Simulation summary

tetragonal AuAg4 (I4/m), (110) slab, 13.6 Å film / WC / work function 4.19 eV
W2Se3Te, S substituting for Se (site 1 of 3) in a sheet, 16.7% S / HSE (remark: doubtful) / ionization energy 5.53 eV
trigonal ordered Ga0.5Al0.5Se0.5S0.5 (P3m1), 2D sheet, 2 layers / vdW-DF3-opt1 (remark: doubtful) / electron affinity 3.64 eV
KAuSe2 (P4/mbm) / PBE0-1/3 / theoretical widest gap near the Fermi level 2.848 eV / theoretical gap between filled and empty levels 2.848 eV
trigonal HgSbAs (P3m1), Bi at the Sb position (BiSb), 1 in 9 / GGA-PBEsol / lattice constant a 3.972 Å / lattice constant c 5.526 Å / mean distance from the doped site to its 6 nearest neighbours 2.987 Å / change in volume per atom 0.758 %
monoclinic Bi2In3SbTe9 (Cm) / rVV10 (remark: without LO-TO splitting) / highest zone-center phonon frequency 146 cm-1
CdZnPbGeAs4 (I-4) / GGA-PBEsol / formation energy 0.00 eV/atom
tetragonal Rh2Zn (I4/mmm), (001) slab, 21.9 Å film / vdW-DF3-opt2 (remark: doubtful: it includes the strain energy of another functional's geometry) / surface energy 2.96 J/m2